Calculated properties

Q: What does PBEsol give for Nb at the Mo/TaN coincidence phase boundary, (110) plane of Mo against the N-terminated (0001) plane of WC-type TaN (one solute atom per 1.05 nm², matched at 15:14 surface cells, rotated by 0.4°, TaN strained by 1.4% and -0.7%) (remark: the same calculation in r2SCAN missed its lab check; an idealized interface, with no sites tried inside the TaN; the fracture surfaces are metastable)?
A: The Rice-Wang change in the work of separation per solute atom (negative if embrittling) (solute on the Mo fracture surface) is 0.34 eV.

Task: estimate the r2SCAN result for tantalum substituting for silicon at the (211) twin boundary in C11b WSi2 (one solute atom per 0.85 nm²) (remark: not checked against measurements).
Answer: Rice-Wang change in the work of separation per solute atom (negative if embrittling) (solute left where the cleavage finds it) 1.34 eV, change in the work of separation per area (solute left where the cleavage finds it) 0.25 J/m² and free-surface segregation energy from a substitutional site in bulk WSi2 (negative if bound) (solute left where the cleavage finds it) -1.77 eV

Q: What does RPBE give for phosphorus at the Σ13 (320)[001] symmetric tilt boundary of face-centered cubic Cu (one solute atom per 0.69 nm²) (remark: only its sign in r2SCAN was checked against measurements)?
A: The Rice-Wang change in the work of separation per solute atom (negative if embrittling) (solute at its most stable site on either fracture surface) is -0.59 eV.

Task: estimate the PBEsol result for Cl substituting for Mo at the coincidence interface of tetragonal MoSi2(110) with TiN(001) (one solute atom per 1.06 nm², matched at 6:12 surface cells, rotated by 1.7°, TiN strained by 2.7% and -3.8%) (remark: the same calculation in r2SCAN missed its lab check; an idealized interface, with no sites tried inside the TiN; a lower, rearranged form on a fracture surface isn't counted).
Answer: Rice-Wang change in the work of separation per solute atom (negative if embrittling) (solute on the MoSi2 fracture surface) -1.87 eV

Q: What does r2SCAN give for Bi at a Σ = 13 (431)[-111] symmetric tilt GB in body-centred cubic Mo (one solute atom per 1.01 nm²) (remark: only its sign was checked against measurements)?
A: The Rice-Wang change in the work of separation per solute atom (negative if embrittling) (solute left where the cleavage finds it) is -2.56 eV and the change in the work of separation per area (solute left where the cleavage finds it) is -0.41 J/m².

Q: What does r2SCAN give for Ge at the Σ5 (001) twist boundary in face-centred cubic Ir (one solute atom per 0.74 nm²) (remark: only its sign was checked against measurements)?
A: The Rice-Wang change in the work of separation per solute atom (negative if embrittling) (solute left where the cleavage finds it) is -1.24 eV and the change in the work of separation per area (solute left where the cleavage finds it) is -0.27 J/m².

Q: What does RPBE give for Si-site Sb at the commensurate MoSi2(110)/TaN(0001) heterointerface, with tetragonal MoSi2 and Ta-terminated TaN of WC type (one solute atom per 0.71 nm², matched at 4:9 surface cells, rotated by 0.1°, TaN strained by 2.8% and 2.5%) (remark: the same calculation in r2SCAN missed its lab check; an idealized interface, with no sites tried inside the TaN; the conductor would break within itself first)?
A: The Rice-Wang change in the work of separation per solute atom (negative if embrittling) (solute on the TaN fracture surface) is -3.28 eV.

Q: What does r2SCAN give for In at the fcc Rh Σ5 (310)[001] symmetric tilt GB (one solute atom per 0.91 nm²) (remark: only its sign was checked against measurements)?
A: The Rice-Wang change in the work of separation per solute atom (negative if embrittling) (solute left where the cleavage finds it) is -0.66 eV and the change in the work of separation per area (solute left where the cleavage finds it) is -0.12 J/m².

Q: What does PBEsol give for Mn substituting for Al at the coincidence interface of NiAl(110) with Si-terminated 3C-SiC(111) (one solute atom per 1.16 nm², matched at 10:14 surface cells, rotated by 10.9°, SiC strained by 1.4% and -0.6%) (remark: the same calculation in r2SCAN missed its lab check; an idealized interface, with no sites tried inside the SiC)?
A: The Rice-Wang change in the work of separation per solute atom (negative if embrittling) (solute on the NiAl fracture surface) is 0.09 eV.

Task: estimate the RPBE result for Mo substituting for Ni at the coincidence interface of NiAl(110) with bcc Ta(110) (one solute atom per 0.70 nm², matched at 2:3 surface cells, rotated by 0°, Ta strained by 0.1% and 0.1%) (remark: the same calculation in r2SCAN missed its lab check; an idealized interface, with no sites tried inside the Ta; the conductor would break within itself first).
Answer: Rice-Wang change in the work of separation per solute atom (negative if embrittling) (solute on the Ta fracture surface) 1.10 eV

Task: estimate the r2SCAN result for Mn substituting Ni at the Σ3 (111)[1-10] symmetric tilt GB in Fm3̄m fluorite NiSi2 (one solute atom per 0.88 nm²) (remark: not checked against measurements).
Answer: Rice-Wang change in the work of separation per solute atom (negative if embrittling) (solute at its most stable site on either fracture surface) -0.93 eV, change in the work of separation per area (solute at its most stable site on either fracture surface) -0.17 J/m² and free-surface segregation energy from a substitutional site in bulk NiSi2 (negative if bound) (solute at its most stable site on either fracture surface) 0.59 eV

Q: What does PBEsol give for Ti-for-W substitution at the CSL interface of tetragonal WSi2(110) and TiN(111) (N-terminated) (one solute atom per 0.71 nm², matched at 4:9 surface cells, rotated by 0.2°, TiN strained by 1.2% and 0.4%) (remark: the same calculation in r2SCAN missed its lab check; an idealized interface, with no sites tried inside the TiN; the fracture surfaces are metastable)?
A: The Rice-Wang change in the work of separation per solute atom (negative if embrittling) (solute on the TiN fracture surface) is -2.51 eV.

Q: What does rev-vdW-DF2 give for Ta at the coincidence interface of Mo(110) with two sheets of graphene (one solute atom per 1.12 nm², matched at 16:22 surface cells, rotated by 6.2°, graphene strained by -0.1% and -2.6%) (remark: the same calculation in r2SCAN missed its lab check; an idealized interface, with no sites tried inside the graphene)?
A: The Rice-Wang change in the work of separation per solute atom (negative if embrittling) (solute on the graphene fracture surface) is 7.30 eV.

Q: What does RPBE give for the Mn_Ru substitutional defect at the coincidence interface between RuAl(110) and O-terminated SiO2(0001) (α-quartz) (one solute atom per 1.26 nm², matched at 10:6 surface cells, rotated by 0°, SiO2 strained by 1.1% and -1%) (remark: the same calculation in r2SCAN missed its lab check; an idealized interface, with no sites tried inside the SiO2; the partner has distorted; the host has moments that may be an artifact; the interface was relaxed in a higher electronic state; the conductor would break within itself first; the fracture surfaces are metastable; the bare oxygen-rich face may have a lower form)?
A: The Rice-Wang change in the work of separation per solute atom (negative if embrittling) (solute on the RuAl fracture surface) is 0.49 eV.

Q: What does RPBE give for Si impurity at the bcc-W Σ19(116)[1-10] STGB (one solute atom per 0.62 nm²) (remark: only its sign in r2SCAN was checked against measurements)?
A: The Rice-Wang change in the work of separation per solute atom (negative if embrittling) (solute at its most stable site on either fracture surface) is -0.58 eV.

Task: estimate the RPBE result for P at the coincidence interface of Ru(0001) with TiN(001) (one solute atom per 1.01 nm², matched at 16:11 surface cells, rotated by 4.3°, TiN strained by 3.1% and -0.2%) (remark: the same calculation in r2SCAN missed its lab check; an idealized interface, with no sites tried inside the TiN).
Answer: Rice-Wang change in the work of separation per solute atom (negative if embrittling) (solute on the Ru fracture surface) -0.61 eV